Simulation summary

## Ti-Al compound TiAl2 [P6_3/mmc], (10-10) facet, film 8.8 angstroms in thickness
r2SCAN+rVV10 results
work function: 4.15 eV

## zirconium niobium telluride ZrNbTe4 [C2/m], sheet, 2-layer slab
LDA results
density of states within about 0.2 eV of the Fermi level: 0.608 states/eV per atom

## zirconium tin sulfide ZrSnS4 [P2_1], (100) facet, film 12.5 angstroms in thickness
HSE12 results
electron affinity: 5.71 eV

## hafnium molybdenum nitride HfMo2N3 [P6_322], neutral Hf-on-Mo antisite (Hf_{Mo}) (site 2 of 2), 36-atom supercell
HSE06 results
density of states within about 0.4 eV of the Fermi level: 0.280 states/eV per atom

## chromium carbide Cr3C2 [Cmcm], Si replacing C (Si_{C}) (6-fold site), 1 out of 12
AM05 results
remark: doubtful: it includes the strain energy of another functional's geometry
substitution energy: 3.63 eV

## Ba3Ru2NiO9 [P-3m1], Co substituting for Ru, 1 in 4
r2SCAN results
remark: not the ground state
calculated gap between filled and empty levels: 0.000 eV
calculated widest gap near the Fermi level: 0.268 eV

## Pt3Ni [Pmmm], (110) surface, 8.8 Å film
r2SCAN results
work function: 5.40 eV

## CoPt3 [Pm-3m], Ni substituting for Co, 1 in 8
PBEsol results
remark: doubtful
substitution energy: -0.22 eV

## lithium rhenium nitride Li5ReN4 [Pmmn], (010) facet, film 6.7 angstroms in thickness
HSE06 results
calculated band gap: 3.27 eV

## Mg-Ir-Al compound Mg2Ir2Al [Immm], (100) facet, film 7.8 angstroms in thickness
optPBE-vdW results
surface energy: 1.82 J/m2

## barium lanthanum oxide Ba3LaO4 [C2/m], (010) facet, film 3.8 angstroms in thickness
r2SCAN results
work function: 2.24 eV

## lead cadmium tin telluride PbCd3SnTe5 [Cm]
PET-OMat-S (machine-learned potential) results
remark: doubtful: the cell and its end members may not have kept one structure
energy of mixing from PbSn4Te5 and PbCd4Te5 in the I4/m structure: -1.465 meV/atom

## Ag4Zn2Ga5 [C2/m], (110) surface, 8.7 Å film
r2SCAN+SOC results
density of states within about 0.2 eV of the Fermi level: 0.271 states/eV per atom

## yttrium iron arsenide YFe4As2 [P4_2/mnm], Ge replacing As (Ge_{As}), 1 out of 8
r2SCAN results
density of states within about 0.4 eV of the Fermi level: 0.479 states/eV per atom
spin polarisation near the Fermi level: -50.06 %
largest spin moment on one atom: 2.852 μB

## calcium scandium oxide CaSc2O4 [Cmcm], Na replacing Ca (Na_{Ca}), 1 out of 6
r2SCAN-L results
remark: doubtful: it includes the strain energy of another functional's geometry
substitution energy: 4.53 eV

## In-Ga-Bi compound In6Ga2Bi [C2/m], (010) facet, film 9.4 angstroms in thickness
HISS results
remark: doubtful
density of states within about 0.2 eV of the Fermi level: 0.375 states/eV per atom

## Ti-Al compound Ti3Al [P6_3/mmc], (10-11) facet, film 13.5 angstroms in thickness
r2SCAN results
surface energy: 2.26 J/m2

## V-Cr-Mo compound VCr4Mo2 [C2/m]
MACE-MPA-0 (machine-learned potential) results
volume: 13.3 Å³/atom

## Pb3S2Se(010) surface [P2_1/m], film 4.2 angstroms in thickness
r2SCAN results
electron affinity: 2.99 eV

## Au5Sn [R32], Rh substituting for Sn, 1 in 4
PET-OMAD-S (machine-learned potential) results
substitution energy: 0.93 eV

## Cu2Sb-type MnAlGe [P4/nmm], Sn substituting for Ge, 12.5% Sn
HISS results
density of states within about 0.4 eV of the Fermi level: 0.265 states/eV per atom
spin polarisation near the Fermi level: -10.41 %
net spin moment of the cell: 30.35 μB
largest spin moment on one atom: 4.087 μB

## B2 AlCo [Pm-3m]
PBEsol results
density of states within about 0.4 eV of the Fermi level: 0.498 states/eV per atom

## manganese cobalt oxide Mn2CoO6 [P-31m], sheet, 1L nanosheet
rVV10 results
work function: 8.00 eV

## barium vanadium oxide Ba3V2O8 [R-3m], Lu replacing vanadium (Lu_{V}), 1 out of 4
r2SCAN results
remark: doubtful: two programs disagree under PBEsol
largest spin moment on one atom: 0.755 μB